DFT results

Crystal, Space group, Case, Method, Result
scheelite-type NaBiW2O8, "I-4, No. 82", -, r2SCAN, mean atomic volume 13.2 Å^3/atom
Ga3Si5P2, Pmm2, -, r2SCAN, density 3.32 g cm⁻³; E_hull (compound itself excluded from the hull) 42 meV atom⁻¹; total density of states (TDOS) at EF 0.10 per eV per atom
potassium copper selenide KCu8Se8, "Cmmm, No. 65", "wavelength: 633, thickness: 10", "r²SCAN, from the optical spectrum", Drude plasma frequency 3.31 eV
lithium thallium nitride Li3TlN, "P3m1, No. 156", -, r²SCAN+rVV10, net magnetization 0.00 Bohr magnetons per atom
LaZrOS2, "Pnma, No. 62", -, r²SCAN+rVV10, degree of current spin polarization (negative when minority-spin dominated) -5 %; r.m.s. velocity on the Fermi surface 2.57 10⁵ m/s; lowest plasma frequency ωp along any direction 0.41 eV; ρ × λ 56.2 10⁻¹⁶ Ω m²; best-axis resistivity scaling figure of merit ρ0 × λ 20.5 10⁻¹⁶ Ω m²; ρλ along the worst axis 509.8 10⁻¹⁶ Ω m²
potassium lithium copper silicide K2Li4Cu9Si5, "P4/nmm, No. 129", -, r2SCAN, mean atomic volume 16.6 Å^3/atom
ThTiBr8, Cm, -, r²SCAN+rVV10 with independent particles and HSE06's gap, high-frequency dielectric constant ε∞ in the independent-particle approximation 4.06; Abbe no. 14.7; difference in optical absorption threshold between polarizations 0.35 eV; theoretical maximum solar cell efficiency for a film 500 nm thick 1.7 %; optical absorption coefficient α at 589 nm 0.00 per μm
CsBr2Cl, "R3m, No. 160", -, r²SCAN+rVV10, theoretical EP at the smallest direct gap 0.02 eV